First-principles data

We ran harmonic transition-state theory on r²SCAN+rVV10//rev-vdW-DF2 on the reaction Ti(HN(CH3)2)(N(CH3)2)(NH2)* → Ti(N(CH3)2)(NH2)* + HN(CH3)2* on N/Ti-terminated TiN(100) (remark: the same calculation in rev-vdW-DF2 missed its lab check on barriers) and found that its log10 of the forward rate constant in s⁻¹ (200 °C) is 7.2, its log10 of the forward rate constant in s⁻¹ (300 °C) is 8.4, its log10 of the forward rate constant in s⁻¹ (400 °C) is 9.3 and its log10 of the backward rate constant in s⁻¹ (300 °C, per site at unit coverages) is 7.4.
We ran harmonic transition-state theory on optB88-vdW//rev-vdW-DF2 on formation of cyclo[CCH(O)CHCHCHCH]* and H* from cyclo[CH(O)CHCHCHCHCH]* on the Ru(10-11) facet (remark: the same calculation in rev-vdW-DF2 missed its lab check on barriers) and found that its log10 of the forward rate constant in s⁻¹ (200 °C) is 6.8, its log10 of the forward rate constant in s⁻¹ (300 °C) is 7.9, its log10 of the forward rate constant in s⁻¹ (400 °C) is 8.6 and its log10 of the backward rate constant in s⁻¹ (300 °C, per site at unit coverages) is 8.1.
We ran harmonic transition-state theory on optB88-vdW//rev-vdW-DF2 on the reaction SiH3CH2CHCH2* → CH2CHCH2* + SiH3* on Si-terminated CoSi2(111) (remark: the same calculation in rev-vdW-DF2 missed its lab check on barriers) and found that its log10 of the forward rate constant in s⁻¹ (200 °C) is 0.0, its log10 of the forward rate constant in s⁻¹ (300 °C) is 2.2, its log10 of the forward rate constant in s⁻¹ (400 °C) is 3.7, its log10 of the backward rate constant in s⁻¹ (300 °C, per site at unit coverages) is -3.6 and its log10 of the reaction probability per collision from the gas (300 °C) is -11.0.
We ran harmonic transition-state theory on rev-vdW-DF2 on formation of SiH3SiH2* and HCl* from Si2H6* and Cl* on Ni-terminated δ-Ni2Si(100), axes chosen so that b < a < c (remark: this method missed its lab check on barriers) and found that its log10 of the forward rate constant in s⁻¹ (200 °C, per site at unit coverages) is 0.4, its log10 of the forward rate constant in s⁻¹ (300 °C, per site at unit coverages) is 2.6 and its log10 of the forward rate constant in s⁻¹ (400 °C, per site at unit coverages) is 4.2.
We ran harmonic transition-state theory on optB88-vdW//rev-vdW-DF2 on the dissociation of adsorbed CHOH into adsorbed COH and H on Ni(111) (remark: the same calculation in rev-vdW-DF2 missed its lab check on barriers) and found that its log10 of the forward rate constant in s⁻¹ (200 °C) is 12.4, its log10 of the forward rate constant in s⁻¹ (300 °C) is 12.5, its log10 of the forward rate constant in s⁻¹ (400 °C) is 12.6 and its log10 of the backward rate constant in s⁻¹ (300 °C, per site at unit coverages) is 5.4.
We ran harmonic transition-state theory on r²SCAN+rVV10//rev-vdW-DF2 on the surface dissociation step AlH(CH3)2Cl* + * → AlH(CH3)2* + Cl* on Al/Rh-terminated RhAl(110) (remark: the same calculation in rev-vdW-DF2 missed its lab check on barriers; a bond is so stretched that an adsorbate may be little more than its pieces; the barrier may be far too high, as the path may not begin at the reactant's lowest pose; only an estimate, as no saddle converged) and found that its log10 of the forward rate constant in s⁻¹ (200 °C) is 10.4, its log10 of the forward rate constant in s⁻¹ (300 °C) is 10.7, its log10 of the forward rate constant in s⁻¹ (400 °C) is 11.0 and its log10 of the backward rate constant in s⁻¹ (300 °C, per site at unit coverages) is 10.3.
We ran harmonic transition-state theory on r²SCAN+rVV10//rev-vdW-DF2 on the reaction SiBr2Cl* → SiBrCl* + Br* on Si-terminated Mo3Si(110) (remark: the same calculation in rev-vdW-DF2 missed its lab check on barriers) and found that its log10 of the forward rate constant in s⁻¹ (200 °C) is 10.3, its log10 of the forward rate constant in s⁻¹ (300 °C) is 10.7, its log10 of the forward rate constant in s⁻¹ (400 °C) is 11.0 and its log10 of the backward rate constant in s⁻¹ (300 °C, per site at unit coverages) is 10.6.
When the reaction CHC(O)CHC(C)O* → CC(O)CHC(C)O* + H* on Rh(211) is calculated with harmonic transition-state theory on r²SCAN+rVV10//rev-vdW-DF2 (remark: the same calculation in rev-vdW-DF2 missed its lab check on barriers; the slab's lower magnetic state isn't used), the log10 of the forward rate constant in s⁻¹ (200 °C) is 9.1, the log10 of the forward rate constant in s⁻¹ (300 °C) is 9.9, the log10 of the forward rate constant in s⁻¹ (400 °C) is 10.4 and the log10 of the backward rate constant in s⁻¹ (300 °C, per site at unit coverages) is 3.3.
We ran harmonic transition-state theory on rev-vdW-DF2 on the reaction SiH2* → SiH* + H* on Sc/Si-terminated ScSi(010) (axes c < a < b) (remark: this method missed its lab check on barriers; the program warned about an electronic state; the barrier may be too low, as DFT didn't follow the whole path) and found that its log10 of the forward rate constant in s⁻¹ (200 °C) is 11.2, its log10 of the forward rate constant in s⁻¹ (300 °C) is 11.6, its log10 of the forward rate constant in s⁻¹ (400 °C) is 11.8 and its log10 of the backward rate constant in s⁻¹ (300 °C, per site at unit coverages) is 7.4.
When CH3C(CH2)N* dissociation into CH3CN* and CH2* on the Ni/Si-terminated NiSi(111) surface is calculated with harmonic transition-state theory on rev-vdW-DF2 (remark: this method missed its lab check on barriers; the surface itself rearranges), the log10 of the forward rate constant in s⁻¹ (200 °C) is -3.6, the log10 of the forward rate constant in s⁻¹ (300 °C) is -0.7, the log10 of the forward rate constant in s⁻¹ (400 °C) is 1.4 and the log10 of the backward rate constant in s⁻¹ (300 °C, per site at unit coverages) is -0.2.
When the elementary step CH3C(O)CHC(CH2)O* + O* → CH2C(O)CHC(CH2)O* + OH* on Co(0001) is calculated with harmonic transition-state theory on rev-vdW-DF2 (remark: this method missed its lab check on barriers; the barrier may be too low, as DFT didn't follow the whole path), the log10 of the forward rate constant in s⁻¹ (200 °C, per site at unit coverages) is 2.9, the log10 of the forward rate constant in s⁻¹ (300 °C, per site at unit coverages) is 4.6, the log10 of the forward rate constant in s⁻¹ (400 °C, per site at unit coverages) is 5.8 and the log10 of the backward rate constant in s⁻¹ (300 °C, per site at unit coverages) is 6.1.
We ran harmonic transition-state theory on rev-vdW-DF2 on the reaction C2H2* → 2 CH* on Si/Ti-terminated Ti5Si3(0001) (remark: this method missed its lab check on barriers; the program warned about an electronic state; the saddle has no imaginary mode on a rigid slab; the barrier may be too low, as DFT didn't follow the whole path) and found that its log10 of the forward rate constant in s⁻¹ (200 °C) is -5.4, its log10 of the forward rate constant in s⁻¹ (300 °C) is -2.0, its log10 of the forward rate constant in s⁻¹ (400 °C) is 0.3 and its log10 of the backward rate constant in s⁻¹ (300 °C, per site at unit coverages) is 0.3.
When the reaction SiH2I2* → SiH2I* + I* on Si-terminated PtSi(011) (axes b < a < c) precovered with 3.8 CH2CHCH2 per nm² (slab cell with a surface area of 1.58 nm²) is calculated with harmonic transition-state theory on r²SCAN+rVV10//rev-vdW-DF2 (remark: the same calculation in rev-vdW-DF2 missed its lab check on clean surfaces' barriers; the barrier may be too high, as the path starts above the reactants' lowest state), the log10 of the forward rate constant in s⁻¹ (200 °C) is 0.9, the log10 of the forward rate constant in s⁻¹ (300 °C) is 2.9, the log10 of the forward rate constant in s⁻¹ (400 °C) is 4.4, the log10 of the backward rate constant in s⁻¹ (300 °C, per site at unit coverages) is -3.7 and the log10 of the reaction probability per collision from the gas (300 °C, if the layer doesn't block it) is -9.2.
When the dissociation of adsorbed W(OH) into adsorbed W and adsorbed OH on the Si-terminated (112) surface of tetragonal WSi2 is calculated with harmonic transition-state theory on RPBE//rev-vdW-DF2, the log10 of the forward rate constant in s⁻¹ (200 °C) is -8.4, the log10 of the forward rate constant in s⁻¹ (300 °C) is -4.7, the log10 of the forward rate constant in s⁻¹ (400 °C) is -2.2 and the log10 of the backward rate constant in s⁻¹ (300 °C, per site at unit coverages) is 1.7.
We ran harmonic transition-state theory on optB88-vdW//rev-vdW-DF2 on TiHF3* → TiF3* + H* on the Al-terminated Al3Ti(110) surface (remark: the same calculation in rev-vdW-DF2 missed its lab check on barriers) and found that its log10 of the forward rate constant in s⁻¹ (200 °C) is 4.7, its log10 of the forward rate constant in s⁻¹ (300 °C) is 6.3, its log10 of the forward rate constant in s⁻¹ (400 °C) is 7.4 and its log10 of the backward rate constant in s⁻¹ (300 °C, per site at unit coverages) is 10.6.
We ran harmonic transition-state theory on optB88-vdW//rev-vdW-DF2 on the elementary step CH2CHCH2* + O* → CH2CHCH* + OH* on Ir(111) (remark: the same calculation in rev-vdW-DF2 missed its lab check on barriers; a lower path, on which other bonds change too, may exist) and found that its log10 of the forward rate constant in s⁻¹ (200 °C, per site at unit coverages) is -1.1, its log10 of the forward rate constant in s⁻¹ (300 °C, per site at unit coverages) is 1.3, its log10 of the forward rate constant in s⁻¹ (400 °C, per site at unit coverages) is 3.0 and its log10 of the backward rate constant in s⁻¹ (300 °C, per site at unit coverages) is 3.6.
We ran harmonic transition-state theory on rev-vdW-DF2 on *C2H5 → *CH3 + *CH2 on the Al-terminated (100) facet of RuAl (remark: this method missed its lab check on barriers) and found that its log10 of the forward rate constant in s⁻¹ (200 °C) is -10.3, its log10 of the forward rate constant in s⁻¹ (300 °C) is -6.1, its log10 of the forward rate constant in s⁻¹ (400 °C) is -3.2 and its log10 of the backward rate constant in s⁻¹ (300 °C, per site at unit coverages) is -3.6.
We ran harmonic transition-state theory on rev-vdW-DF2 on the dissociation of SiCl2I* into SiCl2* and I* on Si-terminated hexagonal MoSi2(10-11) (remark: this method missed its lab check on barriers; the surface itself rearranges) and found that its log10 of the forward rate constant in s⁻¹ (200 °C) is 11.7, its log10 of the forward rate constant in s⁻¹ (300 °C) is 11.9, its log10 of the forward rate constant in s⁻¹ (400 °C) is 12.0 and its log10 of the backward rate constant in s⁻¹ (300 °C, per site at unit coverages) is 4.7.
We ran harmonic transition-state theory on rev-vdW-DF2 on the reaction TiCpCl3* + H* → TiCl3* + CpH* on Al-terminated γ-TiAl(110) (remark: this method missed its lab check on barriers; the path may rise further; only an estimate, as no saddle converged) and found that its log10 of the forward rate constant in s⁻¹ (200 °C, per site at unit coverages) is 2.5, its log10 of the forward rate constant in s⁻¹ (300 °C, per site at unit coverages) is 4.2, its log10 of the forward rate constant in s⁻¹ (400 °C, per site at unit coverages) is 5.3 and its log10 of the backward rate constant in s⁻¹ (300 °C, per site at unit coverages) is 7.3.
We ran harmonic transition-state theory on RPBE//rev-vdW-DF2 on the reaction CHOH* → CH* + OH* on Al/Ir-terminated IrAl(110) and found that its log10 of the forward rate constant in s⁻¹ (200 °C) is 7.2, its log10 of the forward rate constant in s⁻¹ (300 °C) is 8.2, its log10 of the forward rate constant in s⁻¹ (400 °C) is 8.9 and its log10 of the backward rate constant in s⁻¹ (300 °C, per site at unit coverages) is 7.9.
When HI_ads → H_ads + I_ads on TaSi2(10-12), Si-terminated is calculated with harmonic transition-state theory on rev-vdW-DF2 (remark: this method missed its lab check on barriers), the log10 of the forward rate constant in s⁻¹ (200 °C) is 11.8, the log10 of the forward rate constant in s⁻¹ (300 °C) is 11.9, the log10 of the forward rate constant in s⁻¹ (400 °C) is 11.9 and the log10 of the reaction probability per collision from the gas (300 °C) is -0.3.
When the surface dissociation step CCHCHCHC* + * → CCHCHCC* + H* on Al/Ni-terminated NiAl(110) is calculated with harmonic transition-state theory on r²SCAN+rVV10//rev-vdW-DF2 (remark: the same calculation in rev-vdW-DF2 missed its lab check on barriers; a much lower path may exist), the log10 of the forward rate constant in s⁻¹ (200 °C) is -7.1, the log10 of the forward rate constant in s⁻¹ (300 °C) is -3.6, the log10 of the forward rate constant in s⁻¹ (400 °C) is -1.1 and the log10 of the backward rate constant in s⁻¹ (300 °C, per site at unit coverages) is 0.8.
We ran harmonic transition-state theory on optB88-vdW//rev-vdW-DF2 on *Mo(CH2CHCHCH2) → *Mo + *CH2CHCHCH2 on Mo(110) (remark: the same calculation in rev-vdW-DF2 missed its lab check on barriers) and found that its log10 of the forward rate constant in s⁻¹ (200 °C) is 7.0, its log10 of the forward rate constant in s⁻¹ (300 °C) is 8.1, its log10 of the forward rate constant in s⁻¹ (400 °C) is 8.9 and its log10 of the backward rate constant in s⁻¹ (300 °C, per site at unit coverages) is 7.9.
We ran harmonic transition-state theory on r²SCAN+rVV10//rev-vdW-DF2 on Al(N(CH3)2)Cl2* → Al(N(CH3)2)Cl* + Cl* on the Al/Sc-terminated Al3Sc(111) surface (remark: the same calculation in rev-vdW-DF2 missed its lab check on barriers) and found that its log10 of the forward rate constant in s⁻¹ (200 °C) is 9.6, its log10 of the forward rate constant in s⁻¹ (300 °C) is 10.3, its log10 of the forward rate constant in s⁻¹ (400 °C) is 10.7, its log10 of the backward rate constant in s⁻¹ (300 °C, per site at unit coverages) is 8.9 and its log10 of the reaction probability per collision from the gas (300 °C) is 0.0.